First-principles data

When monoclinic strontium yttrium lutetium fluoride (SrYLuF8) (C2/m) is calculated with SOGGA11 (remark: doubtful: it includes the strain energy of another functional's geometry), the total energy with respect to the C2-ordered phase is -0.276 meV/atom.